Simulation summary

Task: estimate the r2SCAN result for La₂RhPt₇Ge (space group Amm2, orthorhombic).
Answer: plasma energy ħω_p 3.38 eV, RMS Fermi velocity 4.34 ×10⁵ m/s, electrical resistivity times electron MFP 19.9 ×10⁻¹⁶ Ω m², smallest intraband plasma frequency 2.55 eV, maximum plasma frequency 4.12 eV and resistivity × MFP along the best axis 13.5 ×10⁻¹⁶ Ω m²